Computed values

[MACE-MPA-0 (machine-learned potential)] Ag4In4Te7Se (P1): atomic volume = 34.4 Å³/atom
[hybrid DFT (HSE06)] Ag₄Zn₂TiGeSe₈ (C2): avg. distance from Ge to its 4 NNs = 2.379 Å, avg. distance from Ti to its 4 NNs = 2.391 Å
[SCAN+rVV10] Sc2InAlN4 (Cmmm), Zn substituting for Al, 1 in 6 (remark: doubtful: it includes the strain energy of another functional's geometry): substitutional energy = 3.72 eV
[DFT (LDA)] Be12Nb (I4/mmm): density of states within about 0.4 eV of the Fermi energy = 0.198 states/eV per atom
[hybrid DFT (HSE06)] fluorite-type PtSn₂(311) surface (Fm3̄m), film 9.7 angstroms in thickness: workfunction = 4.58 eV
[PET-MAD-S 1.6 (machine-learned potential)] K₂MgZrSe₄ (P2/m): elastic-constant Debye temperature TD = 280.7 K
[DFT (PBEsol)] Mn2AlB2 MAB phase (Cmmm), W substituting for Mn, 1 in 10: density of states within about 0.4 eV of the Fermi energy = 0.599 states/eV per atom, spin polarization near the Fermi level = 17.62 %, net spin magnetic moment per cell = 3.262 μ_B, largest single-site spin moment (m_max) = 0.541 μ_B
[DFT (LDA)] Ru₄NiSi₅ (C2/m): density of states within about 0.2 eV of the Fermi energy = 0.530 states/eV per atom
[DFT (r2SCAN)] HfMoSi₄(110) surface (P4/mmm), film 6.8 angstroms in thickness: workfunction = 4.09 eV
[DFT (r2SCAN)] BiFeO3 (R-3c): largest single-site spin moment (m_max) = 4.148 μ_B; vs experiment: BiFeO3 (R3c): ordered moment = 3.8 μB (for Fe, approximate)
[HSEsol] CsNaZnS₂, film, in (001) orientation,, ≈8-Å-thick layer with the outermost S substituted by Te, indices in the ordered crystal's lattice basis: computed energy band gap = 2.70 eV
[r2SCAN+D3(BJ)] In₂TeSe (P3̄m1), neutral Inᵢ center, 32-atom supercell: maximum host-atom displacement = 0.311 Å
[DFT (PBEsol)] Sc₂S₃ (Fddd), Mo_Sc center (site 1 of 2), on 1 of 16 sublattice sites: substitutional energy = 4.02 eV
[DFT (r2SCAN)] AgNi₂GaF₈ (Cmmm), neutral Ag_Ni center, 24-atom supercell: mean radial displacement of the defect's first coordination shell (positive outward) = 0.248 Å, maximum host-atom displacement = 0.621 Å
[SevenNet-0 (machine-learned potential)] BaAg₂Bi₂ (P4/nmm): enthalpy of formation = -0.43 eV/atom
[DFT (PBEsol)] Ir₄Mg₃Si (Fmmm): atomic volume = 13.9 Å³/atom
[DFT (PBEsol)] CuCoTiSe4 (Imma): density of states within about 0.4 eV of the Fermi energy = 0.550 states/eV per atom
[PET-MAD-S 1.6 (machine-learned potential)] LaYScGa2 (F222): atomic volume = 25.7 Å³/atom
[BEEF-vdW] NbVMo₆ (P4/mmm), Ta_Nb center, on 1 of 4 sublattice sites: density of states within about 0.4 eV of the Fermi energy = 0.566 states/eV per atom
[DFT (r2SCAN)] Ni₂In₃ (P3̄m1), Sb_Ni center, on 1 of 12 sublattice sites: density of states within about 0.4 eV of the Fermi energy = 0.283 states/eV per atom
[r2SCAN+SOC] LuPb₂(100) surface (I4/mmm), film 7.7 angstroms in thickness: workfunction = 3.64 eV
[r2SCAN-L] Ni5Cu3In4 (P2/m): density of states within about 0.4 eV of the Fermi energy = 0.518 states/eV per atom
[DFT (PBEsol)] Ca₂ZrSnPN₃ (Pm): density of states within about 0.4 eV of the Fermi energy = 0.068 states/eV per atom, mixing energy relative to Ca₂ZrSnN₄ and Ca₂ZrSnP₄ in the P2/m structure = 166.6 meV atom⁻¹
[DFT (r2SCAN)] Na₂NiPbO₄ (P2/m), neutral V_Na center (site 1 of 2), 32-atom cell, chemical potentials of the pure elements: defect formation energy = 3.07 eV
[PET-OMAD-S (machine-learned potential)] Rh3Ni2CuAl6 (C2/m), Pd substituting for Rh (site 1 of 2), 1 in 9: substitutional energy = 0.47 eV
[DFT (LDA)] Ba₄Ir₂CuAu (Pm) (remark: doubtful: it includes the strain energy of another functional's geometry): mixing energy relative to Ba₂IrCu and Ba₂IrAu in the R3m structure = -0.690 meV atom⁻¹
[hybrid DFT (HSE06)] Tl₂ZnF₄(100) surface (I4/mmm), film 6.2 angstroms in thickness: ionization potential = 6.69 eV
[hybrid DFT (HSE06)] ZnBiO₃ (P1̄), neutral V_O center (site 5 of 6), 40-atom supercell: computed widest band gap in the vicinity of the Fermi level = 2.195 eV, computed E_LUMO − E_HOMO = 2.195 eV
[DFT (LDA)] Cu₃SbS₄ (Pmn2₁): density of states within about 0.4 eV of the Fermi energy = 0.331 states/eV per atom
[DFT (r2SCAN)] Sc₂CoAl₃ (P6₃/mmc), neutral V_Sc center, 36-atom cell, chemical potentials of the pure elements: defect formation energy = 2.77 eV
[HSE06+D3(BJ)] hexagonal GaTe (P6₃/mmc), In_Ga center, on 1 of 16 sublattice sites: density of states within about 0.4 eV of the Fermi energy = 0.007 states/eV per atom
[DFT (PBEsol)] In₄NP₃(112̄0) surface (P3m1), film 4.0 angstroms in thickness: surface energy = 0.45 J/m2